r2SCAN+rVV10 gives a freestanding (111)-oriented film of R3-phase HfO$_{2}$ (2 cation layers thick) (Miller indices based on a 5.1 × 5.1 × 5.1 Å unit cell, unpassivated, surfaces named according to the polarization before relaxation) (remark: not checked against measurements; the film left that phase as it relaxed, and what it became depends on the search) a surface excess stress per side of the slab, parallel to the 7.13 Å cell axis (negative if compressive) of 5.83 N/m, an excess stress per surface transverse to the 7.13 Å cell edge (positive values tensile) of 5.81 N/m and a magnitude of the excess shear stress per face along the 7.13 Å cell edge of 0.01 N/m.